First-principles data

Within LAK with a full core hole on r2SCAN geometries, an O atom (neighbours Zn at 2.01 Å (which has 4 O), Zn at 2.03 Å (4 O), In at 2.14 Å (5 O), In at 2.31 Å (4 O); 2.43 Å from the defect) at an O vacancy (charge 0; the missing O was bonded to 3 In and 1 Ga; nearest metals Ga at 1.6 Å, In at 1.9 Å, In at 2.4 Å, In at 2.4 Å and Ga at 3.5 Å) in amorphous In-Ga-Zn-O (In:Ga:Zn = 2:1:2) (remark: such values missed their lab check; a learned potential made the glass) is found to have a shift of the onset of the O K-edge absorption (relative to the same atom without the defect) of 0.00 eV and a shift of the centroid of the O K-edge absorption (relative to the same atom without the defect) of -0.21 eV. Within r2SCAN with a full core hole, an O atom (neighbours Zn at 1.88 Å (which has 3 O), Ga at 1.89 Å (4 O), Zn at 2.07 Å (4 O), Zn at 2.09 Å (4 O); 2.21 Å from the defect) at an O vacancy (charge +2; the missing O was bonded to 2 Ga and 3 Zn; nearest metals Zn at 2.1 Å, Ga at 2.2 Å, Zn at 2.4 Å, Zn at 2.4 Å and Ga at 2.8 Å) in amorphous InGaZnO4 of low density (5.53 g/cm³) (remark: such values missed their lab check; a learned potential made the glass; includes a lasting rearrangement of the glass) is found to have a shift of the onset of the O K-edge absorption (relative to the same atom without the defect) of 0.05 eV and a shift of the centroid of the O K-edge absorption (relative to the same atom without the defect) of -0.27 eV. An O atom (neighbours Ga at 2.03 Å (which has 5 O), In at 2.03 Å (4 O), In at 2.14 Å (5 O), In at 2.39 Å (7 O); 2.75 Å from the defect) at an O vacancy (charge +2; the missing O was bonded to 3 In and 1 Zn; nearest metals In at 2.4 Å, Zn at 2.5 Å, In at 2.6 Å, In at 2.6 Å and In at 3.4 Å) in amorphous In-Ga-Zn-O (In:Ga:Zn = 2:1:1) was studied in r2SCAN with half a core hole (remark: such values missed their lab check; a learned potential made the glass), where its shift of the onset of the O K-edge absorption (relative to the same atom without the defect) equals -0.06 eV and its shift of the centroid of the O K-edge absorption (relative to the same atom without the defect) equals -0.21 eV. Within r2SCAN with a full core hole, an O atom (neighbours Ga at 1.85 Å (which has 4 O), Ga at 1.88 Å (4 O), In at 2.12 Å (5 O); 3.12 Å from the defect) at an O vacancy (charge +2; the missing O was bonded to 1 In and 2 Ga; nearest metals Ga at 2.2 Å, In at 2.6 Å, Ga at 3.0 Å, Zn at 3.4 Å and In at 3.5 Å) in amorphous In-Ga-Zn oxide (In:Ga:Zn = 1:3:2) (remark: such values missed their lab check; a learned potential made the glass; includes a lasting rearrangement of the glass) is found to have a shift of the onset of the O K-edge absorption (relative to the same atom without the defect) of 0.29 eV and a shift of the centroid of the O K-edge absorption (relative to the same atom without the defect) of 0.10 eV. Within r2SCAN with a full core hole, an O atom (neighbours Ga at 1.82 Å (which has 4 O), Ga at 1.87 Å (5 O), Ga at 1.94 Å (5 O); 3.14 Å from the defect) at an O vacancy (charge +2; the missing O was bonded to 3 Ga; nearest metals Ga at 1.8 Å, Ga at 2.2 Å, Ga at 2.4 Å, Ga at 2.4 Å and Ga at 3.2 Å) in amorphous Ga2O3 (remark: such values missed their lab check; a learned potential made the glass; includes a lasting rearrangement of the glass) is found to have a shift of the onset of the O K-edge absorption (relative to the same atom without the defect) of 0.65 eV and a shift of the centroid of the O K-edge absorption (relative to the same atom without the defect) of 0.55 eV. Within r2SCAN with half a core hole, an O atom (neighbours In at 2.11 Å (which has 6 O), In at 2.12 Å (4 O), Zn at 2.13 Å (4 O), In at 2.28 Å (3 O); 3.35 Å from the defect) at an O vacancy (charge 0; the missing O was bonded to 3 In; nearest metals In at 1.3 Å, In at 1.9 Å, In at 2.5 Å, In at 3.6 Å and In at 3.6 Å) in amorphous In-Ga-Zn oxide (In:Ga:Zn = 10:1:1) (remark: such values missed their lab check; a learned potential made the glass; includes a lasting rearrangement of the glass) is found to have a shift of the onset of the O K-edge absorption (relative to the same atom without the defect) of 0.08 eV and a shift of the centroid of the O K-edge absorption (relative to the same atom without the defect) of -0.35 eV. An O atom (neighbours Ga at 1.86 Å (which has 4 O), Ga at 1.96 Å (4 O), In at 2.27 Å (5 O), In at 2.57 Å (6 O); 2.08 Å from the defect) at an O vacancy (charge 0; the missing O was bonded to 1 In, 2 Ga and 1 Zn; nearest metals In at 1.7 Å, Ga at 2.0 Å, Zn at 2.1 Å, Ga at 2.2 Å and In at 3.7 Å) in amorphous In-Ga-Zn-O (In:Ga:Zn = 3:1:2) was studied in LAK with a full core hole on r2SCAN geometries (remark: such values missed their lab check; a learned potential made the glass; it may ionize in a larger cell), where its shift of the onset of the O K-edge absorption (relative to the same atom without the defect) equals -0.24 eV and its shift of the centroid of the O K-edge absorption (relative to the same atom without the defect) equals -0.39 eV. Within r2SCAN with a full core hole, an O atom (neighbours Ga at 1.83 Å (which has 4 O), Zn at 2.02 Å (4 O), In at 2.22 Å (5 O), In at 2.41 Å (6 O); 3.08 Å from the defect) at an O vacancy (charge +2; the missing O was bonded to 2 In, 1 Ga and 1 Zn; nearest metals Zn at 2.1 Å, In at 2.5 Å, In at 2.5 Å, Ga at 2.7 Å and In at 3.5 Å) in amorphous In-Ga-Zn-O (In:Ga:Zn = 3:1:1) (remark: such values missed their lab check; a learned potential made the glass; includes a lasting rearrangement of the glass) is found to have a shift of the onset of the O K-edge absorption (relative to the same atom without the defect) of 0.27 eV and a shift of the centroid of the O K-edge absorption (relative to the same atom without the defect) of -0.22 eV. An O atom (of a hydroxyl; neighbours Ga at 1.96 Å (which has 5 O), In at 2.09 Å (6 O); H at 1.008 Å; 1.01 Å from the defect) at interstitial H (charge +1; as a hydroxyl; nearest metals Ga at 2.5 Å, Ga at 2.7 Å, In at 2.7 Å, In at 2.7 Å and Ga at 2.8 Å) in In-Ga-O in the amorphous phase (In:Ga at. ratio 1:1) was studied in r2SCAN with half a core hole (remark: such values missed their lab check; a learned potential made the glass), where its shift of the onset of the O K-edge absorption (relative to the same atom without the defect) equals 1.96 eV and its shift of the centroid of the O K-edge absorption (relative to the same atom without the defect) equals 1.90 eV. Within r2SCAN with half a core hole, an O atom (neighbours Zn at 1.87 Å (which has 3 O), Zn at 2.00 Å (5 O), Zn at 2.01 Å (4 O), In at 2.26 Å (6 O); 3.16 Å from the defect) at an O vacancy (charge 0; the missing O was bonded to 1 In and 3 Zn; nearest metals Zn at 1.7 Å, Zn at 1.8 Å, In at 2.0 Å, Zn at 2.4 Å and In at 3.3 Å) in In-Zn-O in the amorphous phase (In:Zn at. ratio 1:3) (remark: such values missed their lab check; a learned potential made the glass) is found to have a shift of the onset of the O K-edge absorption (relative to the same atom without the defect) of -0.63 eV and a shift of the centroid of the O K-edge absorption (relative to the same atom without the defect) of 0.05 eV. An O atom (neighbours In at 2.04 Å (which has 4 O), In at 2.08 Å (6 O), In at 2.15 Å (5 O); 2.31 Å from the defect) at an O vacancy (charge 0; the missing O was bonded to 4 In; nearest metals In at 1.8 Å, In at 2.0 Å, In at 2.6 Å, In at 3.0 Å and In at 3.7 Å) in In2O3 in the amorphous phase was studied in LAK with a full core hole on r2SCAN geometries (remark: such values missed their lab check; a learned potential made the glass; it may ionize in a larger cell), where its shift of the onset of the O K-edge absorption (relative to the same atom without the defect) equals -0.53 eV and its shift of the centroid of the O K-edge absorption (relative to the same atom without the defect) equals -0.37 eV. Within LAK with a full core hole on r2SCAN geometries, an O atom (neighbours Zn at 1.96 Å (which has 4 O), In at 2.08 Å (6 O), In at 2.17 Å (5 O), Zn at 2.31 Å (5 O); 2.68 Å from the defect) at an O vacancy (charge 0; the missing O was bonded to 2 In and 1 Zn; nearest metals In at 1.7 Å, Zn at 1.7 Å, In at 1.8 Å, Zn at 3.4 Å and Zn at 3.5 Å) in amorphous In-Zn oxide (In:Zn = 1:1) (remark: such values missed their lab check; a learned potential made the glass) is found to have a shift of the onset of the O K-edge absorption (relative to the same atom without the defect) of -0.26 eV and a shift of the centroid of the O K-edge absorption (relative to the same atom without the defect) of -0.08 eV.